Computed values

Q: What does r2SCAN+U give for triclinic Co₂HAsO₆ in P1?
A: The net spin moment is 0.00 μ_B/atom.

Q: What does r²SCAN give for tetragonal Zn₅Au₈Mn in I-4?
A: The net spin moment is 0.00 μ_B/atom.

Q: What does r²SCAN give for orthorhombic Co₆Mn₆Y in Immm?
A: The net spin moment is 1.11 μ_B/atom.

Q: What does r2SCAN+U give for σ-Ni2P2O7 in P21/c?
A: The net spin moment is 0.00 μ_B/atom.

Task: estimate the r²SCAN result for monoclinic PtRb₂Cs₂O₄ in C2/m.
Answer: net spin moment 0.00 μ_B/atom

Task: estimate the r2SCAN+U+rVV10 result for trigonal VNpRbCl₆ in P-31c.
Answer: net spin moment 0.00 μ_B/atom

Q: What does r²SCAN give for monoclinic CuVP₂O₈ in P2₁/m?
A: The net spin moment is 0.00 μ_B/atom.

Q: What does r²SCAN give for tetragonal PtNiCo₂ in P4/mmm?
A: The net spin moment is 1.28 μ_B/atom.

Task: estimate the r²SCAN result for Zr3Pd2Zn in P4mm.
Answer: net spin moment 0.10 μ_B/atom

Task: estimate the r²SCAN result for monoclinic NpAgCa₂O₆ in C2/m.
Answer: net spin moment 0.00 μ_B/atom

Q: What does r²SCAN give for rhombohedral NpCa₃O₆ in R-3?
A: The net spin moment is 0.00 μ_B/atom.

Task: estimate the r2SCAN+U+rVV10 result for cubic MnRb₆Cl₈ in Fm-3m.
Answer: net spin moment 0.33 μ_B/atom